Computed values

[optB88-vdW//rev-vdW-DF2] the reaction Al(CH3CH(CH2)CH3)Cl2* → Al(CH3CH(CH2)CH3)Cl* + Cl* on Al-terminated D023-ZrAl3(110) (remark: the same calculation in rev-vdW-DF2 missed its lab check): activation energy (Ea) relative to the adsorbed reactant state = 0.13 eV, apparent activation barrier, referenced to the gas-phase reactant = -1.99 eV